Calculations on KNaH₂O₂ (Pm) with DFT-PBEsol yield a mean K-site bond distance (CN = 15) of 2.919 Å.